Calculations on CMgTi3 in No. 221 (on the lattice of Ti3AlC) with PBEsol yield a lowest zone-centre optic mode frequency (negative when imaginary) of 225.4 cm^-1.
With r2SCAN+SOC, we obtain for ordered Ta1.5Nb0.5VC3 in No. 99 a formation enthalpy of -0.64 eV per atom.
Calculations on Al3N2P in P3m1 with LDA yield a V/N of 12.9 A^3/atom.
Calculations on In2La5LuN2 in No. 139 with HSE06 yield a formation enthalpy of -0.98 eV per atom.